ZnInGaO4 in R3m, Sc on Zn's site, ordered model, charge +1, no free-carrier scattering, 1e20 defects/cm³ by r²SCAN + T-matrix and Boltzmann transport (remark: this method missed its lab check on dopants that give free carriers; the defect's scattering is probably a little low; the real, disordered material conducts heat much less well) → mean inverse phonon lifetime at 0.5 THz from defect-induced force-constant changes alone 0.0030 ns⁻¹, mean inverse phonon lifetime at 1 THz from defect-induced force-constant changes alone 0.042 ns⁻¹, mean inverse phonon lifetime at 1.5 THz from defect-induced force-constant changes alone 0.25 ns⁻¹, mean inverse phonon lifetime at 2 THz from defect-induced force-constant changes alone 0.83 ns⁻¹
4H-SiC, tungsten substitutional on carbon (W(C)), 4H, W on the C(h) site, off-center (interstitial–vacancy-like), q = +3, 1 unpaired electron, 1×10²⁰ cm⁻³, no free-carrier scattering by PBEsol (partly with r²SCAN force constants) + T-matrix and Boltzmann transport (remark: the same calculation in r2SCAN missed its lab check on dopants that give free carriers; the defect's scattering is probably a little low; leaves out scattering by the defect's spin or reorientation; from a small supercell, whose images affect the defect strongly) → mean inverse phonon lifetime at 2 THz from defect-induced force-constant changes alone 1.0 ns⁻¹, mean inverse phonon lifetime at 3 THz from defect-induced force-constant changes alone 9.9 ns⁻¹, mean inverse phonon lifetime at 4 THz from defect-induced force-constant changes alone 180 ns⁻¹, mean inverse phonon lifetime at 6 THz from defect-induced force-constant changes alone 100 ns⁻¹, mean inverse phonon lifetime at 8 THz from defect-induced force-constant changes alone 200 ns⁻¹, mean inverse phonon lifetime at 12 THz from defect-induced force-constant changes alone 220 ns⁻¹